Simulation summary

| compound | system | method | remark | Bader charge of the reacting O atom at the transition state [e] | Bader charge of the reacting H atom at the transition state [e] | Bader charge of the reacting Mo atom at the transition state [e] | Bader charge of the reacting Cl atom at the transition state [e] |
|---|---|---|---|---|---|---|---|
| amorphous SiO2 with 4.1 OH per nm² | reaction O-H* + MoOCl4 → O-MoOCl3* + HCl at a full inhibitor layer of acetic acid (bound by AcOH + OH* → C2H3O2* + H2O; 3.4 per nm²), less one molecule per cell,, 1.45 nm² cell | r²SCAN+rVV10 | one patch of a glass that a learned potential made; the slab has a lower form | -1.40 | 0.53 | 2.50 | -0.54 |